Simulation summary

compound, symmetry, functional, r2SCAN electron-phonon coupling constant λ at a doping of 0.05 holes per atom, "ω_log (r2SCAN, 0.05 holes/atom) [meV]", "superconducting critical temperature Tc at a hole doping of 0.05 per atom (anisotropic theory, r2SCAN) [K]", r2SCAN-calculated critical temperature for superconductivity at a hole doping level of 0.05 per atom [K]
aluminium monosulfide (AlS), R3m, DFT (r2SCAN), 0.60, 12.7, 3.2, 3.0
zinc-blende BePo, F-43m, DFT (r2SCAN), 0.284, 22.1, 0.0, 0.0
herzenbergite (stannous sulfide), -, DFT (r2SCAN), 0.50, 11.7, 1.6, 1.4
beta-cuprous thiocyanate, R3m, DFT (r2SCAN), 0.102, 13.4, 0.0, 0.0
Cu3TbS3, R-3, DFT (r2SCAN), 0.15, 13.9, 0.0, 0.0
Sn2CdBeP4, I-4, DFT (r2SCAN), 0.235, 19.6, 0.0, 0.0
Ag2HgGeTe2Se2, C2, DFT (r2SCAN), 0.473, 4.4, 0.4, 0.4